Mg$_4$SrS$_2$O$_3$ in Cm, No. 8; r²SCAN (remark: doubtful: the cell and its end members may not have kept one structure); excess enthalpy over a mechanical mixture of C2/m SrMg$_4$S$_5$ and C2/m SrMg$_4$O$_5$ 102.4 meV per atom